Simulation summary

PBE0@PBE run on Zn2PI (space group No. 156), (11-20) face, 4.0 Å film finished: calculated VBM–CBM gap = 4.4 eV
LDA (VWN) run on ScSbSe2Te (space group R3m) finished: calculated VBM–CBM gap = 0.3 eV